Simulation summary

| Crystal | Symmetry | System | Functional | Remark | Average electron effective mass [m0] |
|---|---|---|---|---|---|
| Ta₄Nb₂O₁₅ | Cm, No. 8 | - | DFT (r2SCAN) | - | 1.81 |
| AgInGe₂O₆ | R-3, No. 148 | - | DFT (PBEsol) | - | 0.30 |
| Mg₂CdZnO₄ | P3m1, No. 156 | - | DFT (PBE) | - | 0.25 |
| CaGe2Sn3O6 | Cm | - | DFT (PBEsol) | - | 0.42 |
| ilmenite cadmium metastannate | - | - | DFT (PBE) | - | 0.17 |
| 1T-tin(IV) selenide | - | 2D sheet, 2 monolayers | MS2 | - | 0.32 |
| Ga₂SeS | C2/m, No. 12 | 2D sheet, 2 monolayers | r2SCAN+D3(BJ) | - | 0.19 |
| LiSc₂NbO₆ | Pm, No. 6 | - | DFT (PBEsol) | doubtful | 2.26 |
| Cd₄STe₂Se | Pmm2, No. 25 | - | PBEsol+D3 | - | 0.05 |
| Mg2Zn2SiGeO8 | Imm2 | - | DFT (PBEsol) | - | 0.29 |
| B₂PN | Cm, No. 8 | - | GFN1-xTB (tight binding) | - | 1.53 |
| Ba₃SrIn₄O₁₀ | P1, No. 1 | - | DFT (PBE) | - | 0.25 |
| InGaAl₄P₆ | C222, No. 21 | - | DFT (r2SCAN) | doubtful | 0.36 |
| yttrium niobate | P2₁, No. 4 | - | DFT (PBEsol) | - | 1.46 |
| zirconium nitride bromide | Pmmn, No. 59 | - | GLLB-SC | doubtful | 0.59 |
| Al₆As₄SbP | Cm, No. 8 | - | WC | doubtful | 0.32 |